Simulation summary

Crystal	System	Method	Remark	Length of the Ni–P bond in the adsorbed state [Å]	Length of the F–P bond in the adsorbed state [Å]
Ni(PF3)4 adsorbed on (111)-oriented NiSi with Ni/Si termination after predeposition of 13.0 Si atoms/nm²	A = 1.54 nm²	rev-vdW-DF2	the search may have missed a lower arrangement of the layer	2.10	1.58